Calculated properties

HSE06 gives ordered InP0.5Sb0.5(100) (space group C2, #5) (17.5 Å thick layer) an avg. NN distance rNN of 2.617 Å, a slab thickness between the outermost nuclei of 16.33 Å and a shortest interatomic distance of 2.514 Å.

r2SCAN predicts that AgZr4Hf(110) (space group P4/mmm, #123) (6.6 Å thick layer) has an avg. NN distance rNN of 3.000 Å, a slab thickness between the outermost nuclei of 4.443 Å and a shortest interatomic distance of 2.938 Å.

r2SCAN predicts that Zn2Cu4Y3(010) (space group C2/m, #12) (8.5 Å thick layer) has an avg. NN distance rNN of 2.590 Å, a slab thickness between the outermost nuclei of 6.454 Å and a shortest interatomic distance of 2.372 Å.

HSE06 predicts that Ga2BN2P(100) (space group Imm2, #44) (8.0 Å thick layer) has an avg. NN distance rNN of 1.738 Å, a slab thickness between the outermost nuclei of 7.031 Å and a shortest interatomic distance of 1.441 Å.

r2SCAN gives Pt2Rh2Ti3(001) (space group C2/m, #12) (18.8 Å thick layer) an avg. NN distance rNN of 2.552 Å, a slab thickness between the outermost nuclei of 17.50 Å and a shortest interatomic distance of 2.410 Å.

r2SCAN predicts that PdRh5(110) (space group P4/mmm, #123) (7.6 Å thick layer) has an avg. NN distance rNN of 2.629 Å, a slab thickness between the outermost nuclei of 5.830 Å and a shortest interatomic distance of 2.600 Å.

r2SCAN predicts that PtCo2Fe(100) (space group I-4m2, #119) (7.2 Å thick layer) has an avg. NN distance rNN of 2.523 Å, a slab thickness between the outermost nuclei of 5.556 Å and a shortest interatomic distance of 2.488 Å.

r2SCAN gives Pd4Pt(110) (space group I4/m, #87) (4.3 Å thick layer) an avg. NN distance rNN of 2.675 Å, a slab thickness between the outermost nuclei of 3.214 Å and a shortest interatomic distance of 2.655 Å.